Task: estimate the r2SCAN on HSE06 geometries result for the Mg$_{Si}$-P$_{Si}$ complex in 4H-silicon carbide (4H polytype, charge 0, spin 1/2, on the quasi-cubic site of Si and the quasi-cubic site of Si, about C1 symmetry, nucleus: C with 4 Si at 1.88 to 1.90 Å, 2.88 Å from the atom with the most spin).
Answer: Voronoi spin population of the atom 0.057 electrons

Task: estimate the r2SCAN on HSE06 geometries result for Ge on P's site in zinc-blende InP [F-43m] (charge 0, spin 1/2, about C1 symmetry, nucleus: In with 3 P at 2.56 to 2.57 Å and 1 Ge at 2.57 Å, 2.57 Å from the atom with the most spin) (remark: sensitive to the k-mesh).
Answer: Voronoi spin population of the atom -0.002 electrons